Hf2WTaO8 (Cmmm)
functional: LDA
unit-cell edge length a: 6.720 Å
b lattice parameter: 6.863 Å
lattice constant c: 6.105 Å
mass per unit volume: 10.02 g/cm³
average distance from each atom to its closest neighbor: 2.019 Å
shortest Ta–neighbor distance in the first coordination shell: 1.999 Å

Al2NP (P3m1), biaxial ε_∥ = -2.25%, (10-10) plane
functional: PBE
remark: without LO-TO splitting
highest optical phonon frequency at Γ: 663 1/cm

CsTlNb2O7 (P4/mmm), under 4 GPa pressure
functional: PET-OMAD-S (machine-learned potential)
mean atomic volume: 14.7 Å^3/atom

InNbP2Br2 (P2/m)
functional: r²SCAN+rVV10
calculated band-gap energy: 0.00 eV

HfZrTi2Si4 (Pm), -1.5% uniaxial strain along [001]
functional: PBE
unit-cell edge length a: 5.175 Å
b lattice parameter: 3.742 Å
lattice constant c: 6.678 Å
mass per unit volume: 6.137 g/cm³
average distance from each atom to its closest neighbor: 2.546 Å
shortest Hf–neighbor distance in the first coordination shell: 2.673 Å

Mn5Pt2Pd3 (P2/m), biaxial ε_∥ = +3.6%, (010) plane
functional: PBEsol
average DOS within approximately ±0.2 eV of the Fermi level: 0.493 states/eV per atom
spin polarization near the Fermi level: -28.67 %
largest atomic spin magnetic moment: 3.838 μ_B

Ag (Fm-3m)
functional: rev-vdW-DF2
c44: 47.43 GPa
Poisson's ratio ν_H in the Hill approximation: 0.366
speed of sound (longitudinal, polycrystalline): 3.747 km/s
shear sound speed (polycrystalline): 1.725 km/s
Debye temperature Θ_D from the average sound velocity: 224.2 K
experiment: C44 = 46.1 GPa (A1, single crystal, 298 K, adiabatic), Poisson's ratio = 0.37 (fcc, 298 K), longitudinal speed of sound = 3.6 km/s (isotropic), transverse speed of sound = 1690 m/s (fcc), Debye temperature = 215 K (representative value)

Cd3SnSe3Te (P3m1)
functional: PBEsol
calculated direct gap E_g,dir: 0.605 eV

TaNiGa2 (I4/mmm), at the lattice parameters of TaNiAl2
functional: SCAN
average DOS within approximately ±0.2 eV of the Fermi level: 0.997 states/eV per atom
Fermi-surface average of v_F: 2.386 10⁵ m/s
spin polarization near the Fermi level: -9.70 %
largest atomic spin magnetic moment: 0.403 μ_B

NaLaFeTaO6 (F-43m), at 9 GPa
functional: PBEsol
remark: doubtful
unit-cell edge length a: 7.589 Å
mass per unit volume: 7.518 g/cm³
average distance from each atom to its closest neighbor: 2.027 Å
shortest Na–neighbor distance in the first coordination shell: 2.683 Å
largest Na–ligand distance in the first coordination shell: 2.683 Å
volumetric strain: -9.288 %

BaAl2SnO6 (P4/mmm)
functional: MACE-MPA-0 (machine-learned potential)
mean atomic volume: 11.3 Å^3/atom

chalcopyrite CdSnP2 (I-42d), at the lattice parameters of CdSnAs2
functional: LDA
remark: doubtful
c44: 37.88 GPa
Poisson's ratio ν_H in the Hill approximation: 0.191
speed of sound (longitudinal, polycrystalline): 4.191 km/s
shear sound speed (polycrystalline): 2.590 km/s
Debye temperature Θ_D from the average sound velocity: 282.9 K
experiment: unstrained CdSnP2 (chalcopyrite, I-42d): Debye temperature = 264 K